Computed values

P substituting for C in SnSi3CGe3 [Pmm2] (1 in 4) was studied in DFT-PBEsol, where its substitution energy equals -1.84 eV. Within DFT-HSE06, InGa$_4$AlSb$_6$ [Pm] is found to have a computed widest gap in the density of states around E$_F$ of 0.734 eV and a computed HOMO-LUMO gap of 0.734 eV. Within r2SCAN+SOC, the (101) surface of Ir5InGa4 [P4/mmm] (11.8 Å film) (remark: doubtful) is found to have a density of electronic states g(E) within roughly 0.2 eV on either side of the Fermi level of 0.388 states/eV per atom. Within r2SCAN+D3(BJ), Sc$_2$Mo$_2$BC$_2$ [P1] (remark: doubtful: it includes the strain energy of another functional's geometry) is found to have a mixing enthalpy with respect to C2/m Sc$_2$Mo$_2$C$_3$ and C2/m Sc$_2$Mo$_2$B$_3$ of 21.94 meV atom⁻¹.